Calculated properties

Pb2ZrNbO6 (P4/mmm) by SevenNet-0 (machine-learned potential) => lowest zone-centre optic mode frequency (negative when imaginary) -112.9 cm^-1
SnSiO4 (Cmmm), +1% biaxial strain in (010), no Poisson relaxation by DFT-PBEsol => lowest zone-centre optic mode frequency (negative when imaginary) 151.8 cm^-1
Hg2ZnTe3 (C2) by DFT-PBE => lowest zone-centre optic mode frequency (negative when imaginary) 23.14 cm^-1
wurtzite GaAs (P63mc), +3.6% uniaxial strain along [0001], other dimensions held by Tersoff (force field) => lowest zone-centre optic mode frequency (negative when imaginary) 89.83 cm^-1
Al2SeS, sheet by DFT (LDA) => lowest zone-centre optic mode frequency (negative when imaginary) 72.29 cm^-1
LaScSi (I4/mmm) by DFT-PBEsol => lowest zone-centre optic mode frequency (negative when imaginary) 77.41 cm^-1
WPCl, isolated sheet by PET-OMat-S (machine-learned potential) => lowest zone-centre optic mode frequency (negative when imaginary) 187.6 cm^-1
cubic LaAlO3 (Pm-3m), +2.25% biaxial strain in the (001) plane, other dimensions held by DFT (LDA) => lowest zone-centre optic mode frequency (negative when imaginary) 120.2 cm^-1
InGaSSe (P-6m2) by DFT (LDA) => lowest zone-centre optic mode frequency (negative when imaginary) 20.21 cm^-1
tantalum ditelluride (R-3m), +3% uniaxial deformation along [11-20] by DFT (LDA) => lowest zone-centre optic mode frequency (negative when imaginary) 111.5 cm^-1
SiGe (R-3m), -1% uniaxial deformation along [11-20] by DFT-PBE => lowest zone-centre optic mode frequency (negative when imaginary) 76.15 cm^-1
InGaAl2N4 (P-42m), at p = 7.5 GPa by optB86b-vdW => lowest zone-centre optic mode frequency (negative when imaginary) 151.2 cm^-1
1T-tin diselenide, -3% uniaxial deformation along [1-100] by PBE+D3(BJ) => lowest zone-centre optic mode frequency (negative when imaginary) 121.2 cm^-1
GaS (R-3m), -1% uniaxial strain along [1-100] by PET-MAD-S 1.6+D3(BJ) (machine-learned potential) => lowest zone-centre optic mode frequency (negative when imaginary) 75.23 cm^-1
Pb2SnTiO6 (Fm-3m) by DFT-PBEsol => lowest zone-centre optic mode frequency (negative when imaginary) -139.0 cm^-1
Sc2PbSnO6 (R3) by MACE-MPA-0 (machine-learned potential) => lowest zone-centre optic mode frequency (negative when imaginary) 80.95 cm^-1